Computed values

Ga3SiCN3 (space group P3m1, no. 156) by r²SCAN → formation energy -0.55 eV per atom
Sr-Ag-In compound SrAgIn4 (space group Cmcm, no. 63) by anisotropic Eliashberg theory in r2SCAN → superconducting temperature by anisotropic Eliashberg theory in r2SCAN 0.7 K
Ga6SnTe10 (gallium tin telluride) (space group C2, no. 5) by DD-r2SCANH with spin-orbit coupling → excess of the least direct gap over the band gap by DD-r2SCANH 0.10 eV
Cs2Zn3SnP4 (cesium zinc tin phosphide) (space group Cm, no. 8) by Slack's formula on r2SCAN+rVV10's elastic constants → lattice thermal conductivity at 300 K by Slack's formula 5.2 W/(m K)
YPd5As (yttrium palladium arsenide) (space group P4/mmm, no. 123) by linear response in r2SCAN → electron-phonon coupling λ 0.21
La-Bi compound La3Bi7 (space group Cmmm, no. 65) by r2SCAN, for the best-conducting or the mean polarisation → energy of the lowest plasmon for the best-conducting or the mean polarisation 13.20 eV
BiScSe3 (space group Pnma) by an optimally tuned hybrid (PBE-based, with a spin-orbit correction) → theoretical excess of the least direct gap over the band gap, by the optimally tuned hybrid 0.08 eV
GaSiO3 (space group C2/c), (11-1) surface by r²SCAN → surface energy 0.78 J/m²
Ru-Ir compound Ru5Ir (space group P-62m, no. 189) by r2SCAN+rVV10, from the Fermi surface → mean plasma frequency 7.63 eV
NaZn2GaTe4 (space group I-42m) by r2SCANh → theoretical band gap 2.02 eV
barium orthovanadate (space group R-3m, no. 166) by AMSET without the carriers' screening of phonons (r2SCAN's bands fitted to HSE06's, with spin-orbit coupling) → mobility of electrons at 900 K by AMSET 0.0 cm²/(V s), peak power factor with electrons at 900 K by AMSET 0.9 μW/(cm K²), Seebeck coefficient with 10¹⁹ electrons per cm³ at 900 K by AMSET -573 μV/K, peak figure of merit with electrons at 900 K for an assumed lattice 0.08, mobility of electrons at 900 K by AMSET along the second-best axis 0.0 cm²/(V s), rate at which polar phonons scatter electrons in the pure crystal at 900 K 2253.6 per ps
Ru2Ge (ruthenium germanide) (space group Pnma, no. 62) by G₀W₀@r2SCAN → lifetime of electrons at 2 eV by G0W0 4.5 fs, inelastic mean free path of electrons at 2 eV by G0W0 1.7 nm, inelastic mean free path of electrons at 5 eV by G0W0 1.2 nm, lifetime of holes at 2 eV by G0W0 3.2 fs, inelastic mean free path of holes at 2 eV by G0W0 0.7 nm
Sr-Mg-Zn compound SrMg2Zn4 (space group Immm, no. 71) by r²SCAN → bulk modulus 41 GPa
CuGa2AsS2 (space group I-4m2, no. 119) by HSE06+D3 → theoretical band gap 1.27 eV
La5Hg2 (space group C2/c) by r²SCAN → bulk modulus 34 GPa
4H-zinc monosulfide by r²SCAN → density 4.13 g/cm³, energy above competing phases -598 meV/atom, cohesive energy 3.19 eV/atom; vs experiment: ZnS (phase not stated): density 4.04 g/cm³; ZnS (zinc blende, F-43m): cohesive energy 609 kJ/mol
Cu-Be compound Cu8Be (space group I4/mmm, no. 139) by r²SCAN → formation energy 0.00 eV per atom
BeHCl (space group C2/m, no. 12) by r2SCAN+rVV10 → volume 15.5 Å³ per atom
painite (CaAl9ZrO15(BO3)) by Boltzmann equation in r2SCAN → share of the lattice thermal conductivity that is tunnelling between modes at 300 K by the Boltzmann equation in r2SCAN 16.35 %, ratio of the best direction's lattice thermal conductivity to the worst's at 300 K by the Boltzmann equation in r2SCAN 1.56, lattice thermal conductivity in its worst direction at 300 K by the Boltzmann equation in r2SCAN 5.43 W/(m K), mean width of the phonons, as a share of their frequency, in r2SCAN at 300 K 1.4 %, mean lattice thermal conductivity in r2SCAN at 300 K 6.44 W/(m K)
Dy6FeTe2 (dysprosium iron telluride) (space group P-62m, no. 189) by r2SCAN+rVV10 → density 9.06 g/cm³, energy above competing phases 2 meV/atom, states at Fermi level 0.72 per eV per atom
scandium carbodiimide (space group R-3c, no. 167) by r2SCAN+rVV10 → bulk modulus 87 GPa
SmMnSbO (space group P4/nmm, no. 129), (102) face by r²SCAN (remark: 4f levels left out) → ionization energy 3.71 eV
L21 Ru2FeSi by r²SCAN → largest atomic moment 3.21 μB, magnetisation 0.94 T, size of the spin polarisation at Fermi level 80 %, lead of parallel spins over the best other order 107 meV per magnetic atom; vs experiment: ordered moment 3.7 μB (Heusler, L21/B2, for Fe, 4.2 K)
α-As2Te3 (space group C2/m) by r2SCAN+rVV10 → lattice thermal conductivity along a at 300 K by the Boltzmann equation in r2SCAN 0.57 W/(m K), lattice thermal conductivity along b at 300 K by the Boltzmann equation in r2SCAN 2.12 W/(m K), lattice thermal conductivity along c at 300 K by the Boltzmann equation in r2SCAN 0.93 W/(m K), free path beyond which half of the heat is carried at 300 K by the Boltzmann equation in r2SCAN 9.5 nm, mean lattice thermal conductivity with one isotope of each element at 300 K by the Boltzmann equation in r2SCAN 1.21 W/(m K), share of the heat-carrying phonons' scattering that is by four-phonon collisions at 300 K by the Boltzmann equation in r2SCAN 10.2 %; vs experiment: thermal conductivity 0.025 W/(cm K), or 2.5 W/(m K) (300 K, lattice part), thermal conductivity 2.5 W/(m K) (298 K)